DFT results

| compound | space group | functional | result |
|---|---|---|---|
| K2AuTeO6 | C2/m, no. 12 | DFT-r2SCAN | volume 15 Å³ per atom |
| K3PO3Se | P2_1/m, no. 11 | DFT-r2SCAN | mean electron effective mass 0.42 electron masses |
| Sc6Pt5In | Cmmm, no. 65 | DFT-r2SCAN | mean Bader charge (Sc) 1.64 e; mean Bader charge (Pt) -1.86 e; mean Bader charge (In) -0.54 e |
| KFeCl2F | P4/mmm, no. 123 | r2SCAN+U | nearest neighbours (Fe–F) 1.98 Å; nearest neighbours (Fe–Cl) 2.55 Å; nearest neighbours (K–Cl) 3.23 Å |